First-principles data

SevenNet-0 (machine-learned potential) gives S₄Se₂TaY in Pm, #6 (remark: doubtful: it includes the strain energy of another functional's geometry) a mixing energy relative to YTaS₆ and YTaSe₆ in the Pm structure of 9.101 meV per atom.